Simulation summary

compound, symmetry, system, measured, method, remark, result
CH6N4O4, P21/c, at 6 GPa, -, PBEsol+D3, doubtful, directional harmonic mean hole mass ⟨1/mh*⟩⁻¹ 1.946 m_e
Mg₅HgS₄Se₂, "P3m1, trigonal", -, -, LAK, -, directional harmonic mean hole mass ⟨1/mh*⟩⁻¹ 0.551 m_e; median photon energy of the optical transitions 7.170 eV
CO2, P42/mnm, at 1.5 GPa, -, DFT-LDA, doubtful, directional harmonic mean hole mass ⟨1/mh*⟩⁻¹ 2.323 m_e
Ba₂Sc₂O₅, "C2/m, monoclinic", on the lattice of Sr2Sc2O5, -, r2SCAN meta-GGA, doubtful, directional harmonic mean hole mass ⟨1/mh*⟩⁻¹ 1.520 m_e
OCl₂, "I4₁/amd, tetragonal", at 2 GPa, -, vdW-DF2, -, directional harmonic mean hole mass ⟨1/mh*⟩⁻¹ 1.556 m_e
Sn₂P₂O₇, "P2₁/c, monoclinic", on the lattice of Cu2P2O7, -, r2SCAN meta-GGA, -, directional harmonic mean hole mass ⟨1/mh*⟩⁻¹ 0.977 m_e
SrCu2SiS4, P-42c, at 3 GPa, -, r2SCAN meta-GGA, -, directional harmonic mean hole mass ⟨1/mh*⟩⁻¹ 1.445 m_e
BaSr₃Zr₄O₁₂, "P4̄2m, tetragonal", -0.5% biaxial strain in the (001) plane, -, r2SCAN meta-GGA, doubtful, directional harmonic mean hole mass ⟨1/mh*⟩⁻¹ 3.199 m_e
Li₃NbS₂Se₂, "Cmm2, orthorhombic", +1.6% biaxial strain in the (100) plane, -, HSE06 hybrid DFT, doubtful, directional harmonic mean hole mass ⟨1/mh*⟩⁻¹ 1.799 m_e
Nb₂SbO₇F, "Cmmm, orthorhombic", -3% biaxial strain in the (001) plane, -, DFT (PBEsol), -, directional harmonic mean hole mass ⟨1/mh*⟩⁻¹ 2.093 m_e; strain energy 44.50 meV atom⁻¹; ⟨σ∥⟩ (tension positive) -20.94 GPa
Mg₂Cd₂ZnSe₅, "Cm, monoclinic", -, -, DFT (PBEsol), -, directional harmonic mean hole mass ⟨1/mh*⟩⁻¹ 0.321 m_e
ScSn₂TaO₆, "Fm3̄m, cubic", -, -, BEEF-vdW, -, directional harmonic mean hole mass ⟨1/mh*⟩⁻¹ 0.436 m_e
3R-MoSe2, R3m, +1% uniaxial strain along [0001], "MoSe2 (phase not stated): hole mass = 0.75 m_e (monolayer, spin-resolved, heavier of two spin-split valence bands)", DFT-LDA, -, directional harmonic mean hole mass ⟨1/mh*⟩⁻¹ 1.054 m_e
Mg₂TeCl₂, "P3̄m1, trigonal", -, -, rev-vdW-DF2, -, directional harmonic mean hole mass ⟨1/mh*⟩⁻¹ 0.364 m_e; Hill shear modulus 16.73 GPa; VRH-averaged elastic modulus E 41.76 GPa; elastic constant C11 75.46 GPa; elastic constant C12 21.05 GPa
ZrOs₂Sn, "Fm3̄m, cubic", -, -, r2SCAN meta-GGA, -, directional harmonic mean hole mass ⟨1/mh*⟩⁻¹ 0.156 m_e; Hill shear modulus 121.0 GPa; VRH-averaged elastic modulus E 309.8 GPa; elastic constant C11 386.6 GPa; elastic constant C12 159.9 GPa
Ga₃AlBN₅, "R3m, rhombohedral", -, -, r2SCAN meta-GGA, -, directional harmonic mean hole mass ⟨1/mh*⟩⁻¹ 0.581 m_e
Ba₂LaTaO₆, "R3̄, rhombohedral", +0.75% uniaxial strain along [1-100], -, r2SCAN meta-GGA, doubtful, directional harmonic mean hole mass ⟨1/mh*⟩⁻¹ 1.661 m_e
C₃H₅N₃O₈, "Cmc2₁, orthorhombic", -, -, HSE06+D3(BJ), doubtful, directional harmonic mean hole mass ⟨1/mh*⟩⁻¹ 4.602 m_e
KB₂SbO₆, "R3̄, rhombohedral", -, -, SCAN, doubtful, directional harmonic mean hole mass ⟨1/mh*⟩⁻¹ 3.102 m_e
Fr4NaAg3S4, C2/m, at 1 GPa, -, DFT (PBEsol), -, directional harmonic mean hole mass ⟨1/mh*⟩⁻¹ 1.030 m_e
Si₂C₃, "C2/m, monoclinic", +2% uniaxial strain along [100], -, DFT (PBEsol), -, directional harmonic mean hole mass ⟨1/mh*⟩⁻¹ 0.428 m_e; strain energy 4.715 meV atom⁻¹; longitudinal stress in uniaxial tension (+) or compression (−) 7.570 GPa
BaAl₂Ga₂O₇, "P6₃/m, hexagonal", -, -, r2SCAN+rVV10+SOC, -, directional harmonic mean hole mass ⟨1/mh*⟩⁻¹ 2.250 m_e
YAgS₂, "C2/m, monoclinic", -, -, LAK, -, directional harmonic mean hole mass ⟨1/mh*⟩⁻¹ 0.475 m_e
Na₃TeF, "Pm3̄m, cubic", +0.5% biaxial strain in the (001) plane, -, DFT (PBEsol), doubtful, directional harmonic mean hole mass ⟨1/mh*⟩⁻¹ 0.774 m_e
InVO₄-V, -, +1.6% biaxial strain in the (001) plane, -, DFT (PBEsol), -, directional harmonic mean hole mass ⟨1/mh*⟩⁻¹ 1.203 m_e; strain energy 4.256 meV atom⁻¹; ⟨σ∥⟩ (tension positive) 4.072 GPa
SrPbHf₂O₆, "Pmma, orthorhombic", Pmma order with 67% unlike pairs, -, TPSS, -, directional harmonic mean hole mass ⟨1/mh*⟩⁻¹ 0.722 m_e
In₅GaP₅As, "P3m1, trigonal", -, -, r2SCAN meta-GGA, -, directional harmonic mean hole mass ⟨1/mh*⟩⁻¹ 0.179 m_e
CSe₂, "P4₂/mnm, tetragonal", -, -, LAK, doubtful, directional harmonic mean hole mass ⟨1/mh*⟩⁻¹ 0.872 m_e
pyrite-type SiN₂, -, +1.2% uniaxial strain along [001], -, GFN1-xTB (tight binding), doubtful, directional harmonic mean hole mass ⟨1/mh*⟩⁻¹ 1.210 m_e
Lu3FeO6, Cmc21, -, -, LAK, doubtful, directional harmonic mean hole mass ⟨1/mh*⟩⁻¹ 1.721 m_e
BaLaFeSnO6, Pc, -, -, r2SCAN+rVV10, not the ground state; doubtful, directional harmonic mean hole mass ⟨1/mh*⟩⁻¹ 1.443 m_e
C4H6I2N2Zn, Cmcm, at 4 GPa, -, rVV10, doubtful, directional harmonic mean hole mass ⟨1/mh*⟩⁻¹ 0.748 m_e